Computed values

monoclinic In6Au2Pd in C2/c, no. 15 | r²SCAN | D_calc: 9.537 g cm⁻³ | mean NN distance: 2.782 angstrom | cell parameter a: 7.980 angstrom | cell length b: 13.79 angstrom | c-axis lattice parameter: 7.988 angstrom | β (conventional cell): 109.5 deg
Rb2AgNiF6 in Fm-3m | r²SCAN | D_calc: 5.040 g cm⁻³ | mean NN distance: 2.180 angstrom | cell parameter a: 8.411 angstrom | mean Ni-site bond distance (CN = 6): 1.940 angstrom